Relaxed structures from a DFT study of SiC (F-43m); in shear on (110) along [001]

They can include metastable forms, forms that only their symmetry keeps from distorting, and reference structures, such as a clean host or a free molecule. Many lattices were held, and may come from another functional.

The crystal (SiC), relaxed in r2SCAN with its shear strain held at 1.4% and its other strains free:
{"group": "Cm", "cell": {"a": 5.298, "b": 3.08, "c": 3.08, "beta": 124.74}, "sites": [["C", "2a", 0.25, 0.5, 0.2508], ["Si", "2a", 0, 0, 0.9992]]}

The crystal (SiC), relaxed in r2SCAN with its shear strain held at 3.5% and its other strains free:
{"group": "Cm", "cell": {"a": 5.246, "b": 3.081, "c": 3.083, "beta": 123.96}, "sites": [["C", "2a", 0.2499, 0.5, 0.252], ["Si", "2a", 0.0001, 0, 0.998]]}

The crystal (SiC), relaxed in r2SCAN with its shear strain held at 7% and its other strains free:
{"group": "Cm", "cell": {"a": 5.158, "b": 3.085, "c": 3.093, "beta": 122.74}, "sites": [["C", "2a", 0.2495, 0.5, 0.2537], ["Si", "2a", 0.0005, 0, 0.9963]]}

The crystal (SiC), relaxed in r2SCAN with its shear strain held at 10.5% and its other strains free:
{"group": "Cm", "cell": {"a": 5.07, "b": 3.092, "c": 3.11, "beta": 121.62}, "sites": [["C", "2a", 0.2488, 0.5, 0.255], ["Si", "2a", 0.0012, 0, 0.995]]}

The crystal (SiC), relaxed in r2SCAN with its shear strain held at 14% and its other strains free:
{"group": "Cm", "cell": {"a": 4.984, "b": 3.101, "c": 3.135, "beta": 120.63}, "sites": [["C", "2a", 0.248, 0.5, 0.2555], ["Si", "2a", 0.002, 0, 0.9945]]}

The crystal (SiC), relaxed in r2SCAN with its shear strain held at 17.5% and its other strains free:
{"group": "Cm", "cell": {"a": 4.9, "b": 3.115, "c": 3.171, "beta": 119.83}, "sites": [["C", "2a", 0.2467, 0.5, 0.2552], ["Si", "2a", 0.0033, 0, 0.9948]]}

The crystal (SiC), relaxed in r2SCAN with its shear strain held at 21% and its other strains free:
{"group": "Cm", "cell": {"a": 4.823, "b": 3.132, "c": 3.222, "beta": 119.3}, "sites": [["C", "2a", 0.2452, 0.5, 0.2533], ["Si", "2a", 0.0048, 0, 0.9967]]}

The crystal (SiC), relaxed in r2SCAN with its shear strain held at 24.5% and its other strains free:
{"group": "Cm", "cell": {"a": 4.756, "b": 3.152, "c": 3.291, "beta": 119.09}, "sites": [["C", "2a", 0.2432, 0.5, 0.2496], ["Si", "2a", 0.0068, 0, 0.0004]]}

The crystal (SiC), relaxed in r2SCAN with its shear strain held at 28% and its other strains free:
{"group": "Cm", "cell": {"a": 4.775, "b": 3.155, "c": 3.41, "beta": 119.06}, "sites": [["C", "2a", 0.2391, 0.5, 0.2359], ["Si", "2a", 0.0109, 0, 0.0141]]}

The crystal (SiC), relaxed in r2SCAN with its shear strain held at 27.12% and its other strains free:
{"group": "Cm", "cell": {"a": 4.748, "b": 3.158, "c": 3.369, "beta": 119.07}, "sites": [["C", "2a", 0.2407, 0.5, 0.2417], ["Si", "2a", 0.0093, 0, 0.0083]]}

The crystal (SiC), relaxed in r2SCAN with its shear strain held at 26.25% and its other strains free:
{"group": "Cm", "cell": {"a": 4.748, "b": 3.155, "c": 3.338, "beta": 118.99}, "sites": [["C", "2a", 0.2415, 0.5, 0.2446], ["Si", "2a", 0.0085, 0, 0.0054]]}

The crystal (SiC), relaxed in r2SCAN with its shear strain held at 25.68% and its other strains free:
{"group": "Cm", "cell": {"a": 4.752, "b": 3.153, "c": 3.323, "beta": 119.02}, "sites": [["C", "2a", 0.242, 0.5, 0.2459], ["Si", "2a", 0.008, 0, 0.0041]]}

The crystal (SiC), relaxed in PBEsol with its shear strain held at 1.4% and its other strains free:
{"group": "Cm", "cell": {"a": 5.304, "b": 3.083, "c": 3.083, "beta": 124.74}, "sites": [["C", "2a", 0.25, 0.5, 0.251], ["Si", "2a", 0, 0, 0.999]]}

The crystal (SiC), relaxed in PBEsol with its shear strain held at 3.5% and its other strains free:
{"group": "Cm", "cell": {"a": 5.25, "b": 3.084, "c": 3.086, "beta": 123.96}, "sites": [["C", "2a", 0.2499, 0.5, 0.2524], ["Si", "2a", 0.0001, 0, 0.9976]]}

The crystal (SiC), relaxed in PBEsol with its shear strain held at 7% and its other strains free:
{"group": "Cm", "cell": {"a": 5.161, "b": 3.088, "c": 3.095, "beta": 122.74}, "sites": [["C", "2a", 0.2495, 0.5, 0.2544], ["Si", "2a", 0.0005, 0, 0.9956]]}

The crystal (SiC), relaxed in PBEsol with its shear strain held at 10.5% and its other strains free:
{"group": "Cm", "cell": {"a": 5.072, "b": 3.095, "c": 3.111, "beta": 121.62}, "sites": [["C", "2a", 0.2489, 0.5, 0.2561], ["Si", "2a", 0.0011, 0, 0.9939]]}

The crystal (SiC), relaxed in PBEsol with its shear strain held at 14% and its other strains free:
{"group": "Cm", "cell": {"a": 4.982, "b": 3.105, "c": 3.135, "beta": 120.63}, "sites": [["C", "2a", 0.2481, 0.5, 0.2571], ["Si", "2a", 0.0019, 0, 0.9929]]}

The crystal (SiC), relaxed in PBEsol with its shear strain held at 17.5% and its other strains free:
{"group": "Cm", "cell": {"a": 4.894, "b": 3.12, "c": 3.169, "beta": 119.84}, "sites": [["C", "2a", 0.247, 0.5, 0.2575], ["Si", "2a", 0.003, 0, 0.9925]]}

The crystal (SiC), relaxed in PBEsol with its shear strain held at 21% and its other strains free:
{"group": "Cm", "cell": {"a": 4.805, "b": 3.139, "c": 3.215, "beta": 119.33}, "sites": [["C", "2a", 0.2456, 0.5, 0.257], ["Si", "2a", 0.0044, 0, 0.993]]}

The crystal (SiC), relaxed in PBEsol with its shear strain held at 24.5% and its other strains free:
{"group": "Cm", "cell": {"a": 4.717, "b": 3.162, "c": 3.273, "beta": 119.12}, "sites": [["C", "2a", 0.2439, 0.5, 0.2556], ["Si", "2a", 0.0061, 0, 0.9944]]}

The crystal (SiC), relaxed in PBEsol with its shear strain held at 29.75% and its other strains free:
{"group": "Cm", "cell": {"a": 4.587, "b": 3.219, "c": 3.423, "beta": 120.43}, "sites": [["C", "2a", 0.2409, 0.5, 0.2482], ["Si", "2a", 0.0091, 0, 0.0018]]}

The crystal (SiC), relaxed in PBEsol with its shear strain held at 30.63% and its other strains free:
{"group": "Cm", "cell": {"a": 4.67, "b": 3.193, "c": 3.483, "beta": 120.15}, "sites": [["C", "2a", 0.2395, 0.5, 0.2393], ["Si", "2a", 0.0105, 0, 0.0107]]}

The crystal (SiC), relaxed in PBEsol with its shear strain held at 29.75% and its other strains free:
{"group": "Cm", "cell": {"a": 4.63, "b": 3.203, "c": 3.432, "beta": 120.1}, "sites": [["C", "2a", 0.2406, 0.5, 0.2454], ["Si", "2a", 0.0094, 0, 0.0046]]}

The crystal (SiC), relaxed in PBEsol with its shear strain held at 28% and its other strains free:
{"group": "Cm", "cell": {"a": 4.639, "b": 3.194, "c": 3.368, "beta": 119.73}, "sites": [["C", "2a", 0.2419, 0.5, 0.2506], ["Si", "2a", 0.0081, 0, 0.9994]]}

The crystal (SiC), relaxed in RPBE with its shear strain held at 1.4% and its other strains free:
{"group": "Cm", "cell": {"a": 5.352, "b": 3.111, "c": 3.111, "beta": 124.74}, "sites": [["C", "2a", 0.25, 0.5, 0.2509], ["Si", "2a", 0, 0, 0.9991]]}

The crystal (SiC), relaxed in RPBE with its shear strain held at 3.5% and its other strains free:
{"group": "Cm", "cell": {"a": 5.298, "b": 3.112, "c": 3.114, "beta": 123.96}, "sites": [["C", "2a", 0.2499, 0.5, 0.2521], ["Si", "2a", 0.0001, 0, 0.9979]]}

The crystal (SiC), relaxed in RPBE with its shear strain held at 7% and its other strains free:
{"group": "Cm", "cell": {"a": 5.21, "b": 3.115, "c": 3.124, "beta": 122.74}, "sites": [["C", "2a", 0.2495, 0.5, 0.2539], ["Si", "2a", 0.0005, 0, 0.9961]]}

The crystal (SiC), relaxed in RPBE with its shear strain held at 10.5% and its other strains free:
{"group": "Cm", "cell": {"a": 5.121, "b": 3.123, "c": 3.141, "beta": 121.62}, "sites": [["C", "2a", 0.2488, 0.5, 0.2551], ["Si", "2a", 0.0012, 0, 0.9949]]}

The crystal (SiC), relaxed in RPBE with its shear strain held at 14% and its other strains free:
{"group": "Cm", "cell": {"a": 5.034, "b": 3.132, "c": 3.166, "beta": 120.63}, "sites": [["C", "2a", 0.248, 0.5, 0.2558], ["Si", "2a", 0.002, 0, 0.9942]]}

The crystal (SiC), relaxed in RPBE with its shear strain held at 17.5% and its other strains free:
{"group": "Cm", "cell": {"a": 4.949, "b": 3.146, "c": 3.201, "beta": 119.81}, "sites": [["C", "2a", 0.2467, 0.5, 0.2555], ["Si", "2a", 0.0033, 0, 0.9945]]}

The crystal (SiC), relaxed in RPBE with its shear strain held at 21% and its other strains free:
{"group": "Cm", "cell": {"a": 4.869, "b": 3.163, "c": 3.252, "beta": 119.27}, "sites": [["C", "2a", 0.2452, 0.5, 0.2537], ["Si", "2a", 0.0048, 0, 0.9963]]}

The crystal (SiC), relaxed in RPBE with its shear strain held at 24.5% and its other strains free:
{"group": "Cm", "cell": {"a": 4.803, "b": 3.182, "c": 3.321, "beta": 119.03}, "sites": [["C", "2a", 0.2432, 0.5, 0.2499], ["Si", "2a", 0.0068, 0, 0.0001]]}

The crystal (SiC), relaxed in RPBE with its shear strain held at 28% and its other strains free:
{"group": "Cm", "cell": {"a": 4.838, "b": 3.183, "c": 3.45, "beta": 119.01}, "sites": [["C", "2a", 0.239, 0.5, 0.235], ["Si", "2a", 0.011, 0, 0.015]]}

The crystal (SiC), relaxed in RPBE with its shear strain held at 27.12% and its other strains free:
{"group": "Cm", "cell": {"a": 4.804, "b": 3.187, "c": 3.403, "beta": 118.98}, "sites": [["C", "2a", 0.2406, 0.5, 0.2415], ["Si", "2a", 0.0094, 0, 0.0085]]}

The crystal (SiC), relaxed in RPBE with its shear strain held at 26.25% and its other strains free:
{"group": "Cm", "cell": {"a": 4.795, "b": 3.187, "c": 3.37, "beta": 118.98}, "sites": [["C", "2a", 0.2417, 0.5, 0.2453], ["Si", "2a", 0.0083, 0, 0.0047]]}

The crystal (SiC), relaxed in RPBE with its shear strain held at 26.69% and its other strains free:
{"group": "Cm", "cell": {"a": 4.803, "b": 3.186, "c": 3.387, "beta": 118.93}, "sites": [["C", "2a", 0.241, 0.5, 0.2431], ["Si", "2a", 0.009, 0, 0.0069]]}

The crystal (SiC), relaxed in RPBE with its shear strain held at 25.4% and its other strains free:
{"group": "Cm", "cell": {"a": 4.803, "b": 3.183, "c": 3.347, "beta": 118.96}, "sites": [["C", "2a", 0.2423, 0.5, 0.2472], ["Si", "2a", 0.0077, 0, 0.0028]]}
